## TcCo5Al4 (P4/mmm)
r²SCAN results
formation energy: -0.39 eV per atom

## Ca2Ni3Ga5 (Ibam)
r²SCAN results
remark: the magnetic order is undecided
maximum atomic magnetic moment μ_max: 0.12 μ_B
volume magnetization μ0M: 0.01 T
unsigned degree of spin polarisation at EF: 3 %
energy of the lowest non-ferromagnetic order relative to the ferromagnetic state: 0.0 meV per magnetic atom

## Tl4Nb4O13 (R3m)
r2SCAN+rVV10 results
formation energy: -2.25 eV per atom

## (110)-oriented CsCl-type SrCd surface
r²SCAN results
remark: on (110), N next to Sr, H to Cd and Sr
Ea(NH3(g) dissociative adsorption, r2SCAN): 0.38 eV
r2SCAN NH3* dissociation barrier: 1.07 eV
ETS(NH3 dissociation, r²SCAN): 0.378 eV
r2SCAN dissociative adsorption energy of NH3 (adjacent fragments): -1.05 eV

## (010)-oriented indium vanadate surface (Cmcm)
r2SCAN+rVV10 results
γ_surf: 1.01 J/m^2

## Ir6Zn5Si (Immm), species: O2
r²SCAN results
energy liberated on incorporation of O2: 7.27 eV per molecule
first-step gravimetric O2 capacity: 2.1 %

## Cd8Zn23PtTe32 (P-42m), non-spin-polarized
r2SCAN+rVV10 results
mass per unit volume: 5.86 g/cm^3
cohesive energy: 2.60 eV per atom
electronic density of states at the Fermi level N(EF): 0.255 per eV per atom

## Zr4PS5 (C2/m)
r²SCAN results
V/N: 21.2 Å³ per atom